Calculated properties

Within optB86b-vdW, Ti2CSi in P63/mmc (+0.5% biaxial strain parallel to (0001)) is found to have a theoretical energy band gap of 0.00 eV.
Within SevenNet-0+D3(BJ) (machine-learned potential), rhombohedral MoS2 (+1.5% uniaxial strain parallel to [11-20]) is found to have a lowest Γ-point phonon frequency excluding acoustic modes (imaginary reported as negative) of 231.1 1/cm.